First-principles data

Ni at the bcc Mo Σ13 (510)[001] symmetric tilt boundary, one solute per 0.76 nm² of boundary area by DFT-r2SCAN (remark: not checked against measurements) → segregation energy to the free surface, referenced to a substitutional solute in bulk Mo, without solute migration to another surface site after cleavage (negative favours segregation) -1.43 eV